First-principles data

Sc4RhPd2Zn (R-3m, no. 166)
functional: r²SCAN
unscreened free-electron (Drude) plasma energy: 4.87 eV
smallest eigenvalue of the unscreened plasma frequency tensor: 4.80 eV
energy of the lowest-lying plasmon: 12.11 eV
localized surface plasmon resonance quality factor −ε_1/ε_2 at 633 nm: 0.45
absorptance averaged over the solar spectrum in the opaque limit: 40 %
daylight transmission at 10 nm thickness: 48 %

C32H24N2O2 (C2, no. 5)
functional: r2SCAN+rVV10
volume: 9.7 Å^3/atom

KYPaS4 (Imma)
functional: r2SCAN+rVV10 shifted to the HSE06 gap
calculated excess of the optical onset over the energy gap: 0.03 eV
direct-transition absorption onset at α = 10 × 10⁴ cm⁻¹: 4.54 eV
absorption coefficient at 589 nm from direct transitions: 2.5 per μm
ideal solar cell efficiency for a 0.5 μm thick absorber with direct absorption only: 20.0 %

Y2Ag3Au2 (Cmmm, no. 65)
functional: r²SCAN
ρλ product along the least favorable axis: 19.2 ×10⁻¹⁶ Ω m²

C19H14F3N3 (P-1)
functional: r2SCAN+rVV10 shifted to the HSE06 gap
calculated excess of the optical onset over the energy gap: 0.05 eV
direct-transition absorption onset at α = 10 × 10⁴ cm⁻¹: 2.91 eV
absorption coefficient at 589 nm from direct transitions: 0.00 per μm
ideal solar cell efficiency for a 0.5 μm thick absorber with direct absorption only: 5.6 %

Ti3RuIr2 (P4/mmm)
functional: r²SCAN
single-crystal elastic constant C11: 413 GPa
single-crystal elastic constant C12: 125 GPa
single-crystal elastic constant C13: 170 GPa
single-crystal elastic constant C33: 343 GPa
single-crystal elastic constant C44: 81.9 GPa
single-crystal elastic constant C66: 82.7 GPa

Sc3Au2In2 (Cmmm)
functional: r²SCAN
Sc 3d PDOS at E_F (states/eV/Sc atom): 0.78
Au 5d PDOS at E_F (states/eV/Au atom): 0.057
In 5s PDOS at E_F (states/eV/In atom): 0.023
In 5p PDOS at E_F (states/eV/In atom): 0.29

BaNi3Au2 (P6/mmm)
functional: r²SCAN
calculated E_g^SOC: 0.00 eV